Formula & Space group & Functional & Remark & Energy of formation [eV/atom] \\
\hline
perovskite-type Mn$_{4}$C & - & r2SCAN & doubtful & 0.07 \\
VMo2Se6 & P-31m & rVV10 & - & -0.46 \\
W$_{6}$PtNi intermetallic & P4/mmm & r2SCAN & - & 0.13 \\
MgCu$_{2}$SnTe$_{4}$ (magnesium copper tin telluride) & I$\bar{4}$2m & PET-OMat-S+D3(BJ) (machine-learned potential) & - & -0.24 \\
Co$_{8}$Pt intermetallic & I4/mmm & r2SCAN & - & -0.05 \\
LuInS$_{3}$ (lutetium indium sulfide) & Cmc2$_{1}$ & r2SCAN & doubtful: it includes the strain energy of another functional's geometry & -1.52 \\
TaRu$_{2}$Al$_{5}$ intermetallic & I4/mmm & PBEsol & - & -0.40 \\
ZnCu$_{2}$Al$_{2}$Te$_{6}$ (zinc copper aluminum telluride) & P1 & r2SCAN & - & -0.35 \\
CaPdInGe (calcium palladium indium germanide) & R3m & PET-MAD-S 1.6 (machine-learned potential) & - & -0.53 \\
Ti4MoCN2 & P-6m2 & RPA@r2SCAN & - & -1.02 \\
AgZn$_{2}$GaS$_{4}$ (silver zinc gallium sulfide) & Aem2 & r2SCAN-L & doubtful: it includes the strain energy of another functional's geometry & -0.75 \\
Ba$_{3}$ScMn$_{2}$O$_{9}$ (barium scandium manganese oxide) & P$\bar{3}$m1 & PBEsol & not the ground state; doubtful & -2.57 \\
HfZr$_{3}$SnO$_{10}$ (hafnium zirconium tin oxide) & R3m & SCAN & doubtful: it includes the strain energy of another functional's geometry & -3.38 \\
TlZn$_{2}$I$_{5}$ (thallium zinc iodide) & C2 & AM05 & - & -0.64 \\
CdCu$_{4}$S$_{5}$ (cadmium copper sulfide) & I$\bar{4}$ & PBEsol & - & -0.27 \\
Mn$_{3}$Au$_{5}$ intermetallic & P4/mmm & PBEsol & - & -0.03 \\
SnSc2Te4 & R3m & rev-vdW-DF2 & - & -0.92 \\
Ti$_{6}$RuGa$_{2}$ intermetallic & P$\bar{6}$2m & PBEsol & - & -0.39 \\
strontium tetrasulfide & C2/c & PBEsol & - & -0.70 \\
Sc$_{3}$MnPd$_{4}$ intermetallic & P4/mmm & r2SCAN & - & -0.68 \\
BaSBr & C2/m & LDA & - & -2.10 \\
Y$_{2}$AsPO$_{6}$ & R3m & PBEsol & - & -2.56 \\
Pt$_{5}$Zn intermetallic & P4/mmm & PBEsol & - & -0.19 \\
Ta2MoGa2 & P4/mbm & r2SCAN & - & -0.27 \\